Simulation summary

With vdW-DF-C09, we obtain for Co$_{2}$InSb (C2/m) (-1.5% biaxial strain in the (100) plane) a density of states N(E) averaged over approximately E$_{F}$ ± 0.2 eV of 0.802 states/eV per atom. With PBE+D3(BJ), we obtain for diantimony tritelluride (C2/c) a density of states N(E) averaged over approximately E$_{F}$ ± 0.2 eV of 0.374 states/eV per atom and a relative energy vs. the Pnma polymorph of 57.63 meV per atom. With HSE06@PBE, we obtain for Ag$_{5}$PS$_{4}$Cl$_{2}$ (Amm2) (-1.6% biaxial strain in the (010) plane) a calculated smallest valence-to-conduction band gap at the same k-point of 2.827 eV. With PBE+D3(BJ), we obtain for TiMo$_{2}$PtS$_{8}$ (P3m1) (+1% biaxial strain in the (0001) plane) an out-of-plane strain normal to (0001) of -0.503 %.